Computed values

Crystal; Symmetry; System; Theory; Remark; Result
Ga2PAs; P3m1, no. 156; -0.5% (0001) biaxial strain; GFN1-xTB (tight binding); -; "strain energy 0.523 meV atom⁻¹; ⟨σ_∥⟩ (tension positive) -0.738 GPa"
chalcopyrite AgInS2; I-42d; -4.5% biaxial strain in the (001) plane; PET-OMat-S (machine-learned potential); -; "strain energy 14.63 meV atom⁻¹; ⟨σ_∥⟩ (tension positive) -2.103 GPa"
MgZnTe2; P-4m2, no. 115; +0.5% (100) biaxial strain; PBEsol; -; "strain energy 0.224 meV atom⁻¹; ⟨σ_∥⟩ (tension positive) 0.380 GPa"
NbPtGa; F-43m; +2% uniaxial strain along [001]; MS-PBEl; -; "strain energy 2.741 meV atom⁻¹; axial stress under uniaxial loading (tensile positive) 2.577 GPa"
CsLiGeF6; P312, no. 149; +1.5% (0001) biaxial strain; optB88-vdW; -; "strain energy 1.266 meV atom⁻¹; ⟨σ_∥⟩ (tension positive) 0.788 GPa"
ScGaAlN3; Imm2; -3% biaxial strain in the (001) plane, other dimensions held; MACE-MPA-0 (machine-learned potential); -; "strain energy 31.62 meV atom⁻¹; ⟨σ_∥⟩ (tension positive) -18.03 GPa"
GaAlSb2; P3m1, no. 156; [0001] axis strained uniaxially by +2%; WC; -; "strain energy 3.564 meV atom⁻¹; axial stress under uniaxial loading (tensile positive) 1.971 GPa"
Sr2Sb2O2S3; C2/m, no. 12; -2.4% (001) biaxial strain; r²SCAN; -; "strain energy 9.571 meV atom⁻¹; ⟨σ_∥⟩ (tension positive) -3.025 GPa"
Ga5AlP4As2; P3m1, no. 156; [11-20] axis strained uniaxially by -1%; PET-OMat-S (machine-learned potential); -; "strain energy 0.733 meV atom⁻¹; axial stress under uniaxial loading (tensile positive) -1.059 GPa"
AgCuAl2O4; P-6m2; -3.6% biaxial strain in the (0001) plane; r²SCAN+rVV10; -; "strain energy 36.19 meV atom⁻¹; ⟨σ_∥⟩ (tension positive) -16.78 GPa"
CaF2-type nickel disilicide; -; +2% (001) biaxial strain; GFN1-xTB (tight binding); -; "strain energy 0.028 meV atom⁻¹; ⟨σ_∥⟩ (tension positive) 0.397 GPa"
AlBN2; R3m, no. 160; [0001] axis strained uniaxially by -0.8%; r²SCAN; -; "strain energy 1.176 meV atom⁻¹; axial stress under uniaxial loading (tensile positive) -5.437 GPa"
Pb2SnSe2Te; P-3m1; +4.5% biaxial strain in the (10-10) plane; SevenNet-0 (machine-learned potential); -; "strain energy 20.83 meV atom⁻¹; ⟨σ_∥⟩ (tension positive) 2.341 GPa"
BaSrBi10; C2/m, no. 12; applied [010]–[100] shear of +4.5%; PBEsol; doubtful; strain energy 2.726 meV atom⁻¹
LaFeF6; Fm-3m, no. 225; +1.6% equibiaxial strain in (110), other strain components zero; PET-OMat-S (machine-learned potential); -; "strain energy 5.007 meV atom⁻¹; ⟨σ_∥⟩ (tension positive) 2.457 GPa"
BaCu2O2; I4_1/amd, no. 141; applied [001]–[100] shear of +2.25%; SevenNet-0+D3(BJ) (machine-learned potential); -; "strain energy 0.509 meV atom⁻¹; τ 0.444 GPa"
Tl2O2ClI; Pmm2, no. 25; +3.6% (001) biaxial strain; r²SCAN+D3(BJ); -; "strain energy 20.29 meV atom⁻¹; ⟨σ_∥⟩ (tension positive) 3.752 GPa"
Pd3Cu5; Cmmm, no. 65; uniaxial [001] strain of +2.4%, laterally clamped; MEAM (force field); -; "strain energy 4.227 meV atom⁻¹; axial stress under uniaxial loading (tensile positive) 4.456 GPa"
LN-type zinc metatitanate; -; [1-100] axis strained uniaxially by -1.6%; r²SCAN; -; "strain energy 2.006 meV atom⁻¹; axial stress under uniaxial loading (tensile positive) -3.945 GPa"
chalcopyrite beryllium silicon nitride; I-42d, no. 122; +1% (110) biaxial strain; PET-MAD-S 1.6 (machine-learned potential); -; "strain energy 3.137 meV atom⁻¹; ⟨σ_∥⟩ (tension positive) 5.758 GPa"
wolframite-type indium orthovanadate; -; +1.5% (001) biaxial strain; r²SCAN+rVV10; -; "strain energy 4.264 meV atom⁻¹; ⟨σ_∥⟩ (tension positive) 4.106 GPa"
In2Ga4NP4As; P1, no. 1; +0.5% (100) biaxial strain; r²SCAN+rVV10; -; "strain energy 0.503 meV atom⁻¹; ⟨σ_∥⟩ (tension positive) 0.789 GPa"
hexagonal diamond Si; P63/mmc; +3% biaxial strain in the (10-10) plane, other dimensions held; WC; -; "strain energy 24.94 meV atom⁻¹; ⟨σ_∥⟩ (tension positive) 6.235 GPa"
BaGaAlSe4; P4/nbm, no. 125; +1.5% (001) biaxial strain; MACE-MPA-0 (machine-learned potential); -; "strain energy 2.044 meV atom⁻¹; ⟨σ_∥⟩ (tension positive) 0.695 GPa"